Simulation summary

MACE-MPA-0 (machine-learned potential) gives the sodium bismuth oxide NaBiO2 (R-3m) a total energy with respect to the P4mm structure of 76.37 meV per atom.